{"formula": "Cs2Ti5O10", "sg": "Cmcm", "xc": "DFT (r2SCAN)", "formation energy [eV/atom]": -3.06}
{"formula": "Ta₃Bi₂RbCs₂O₁₂", "sg": "P2₁/m, #11", "xc": "r²SCAN+rVV10", "elongation of the equilibrium shape": 1.37, "flatness of the equilibrium shape": 3.56, "share of the equilibrium shape on its main form of face [%]": 68, "mean surface energy of the equilibrium shape [J/m²]": 0.30, "formation energy of a 5 nm particle [eV per atom]": -2.373}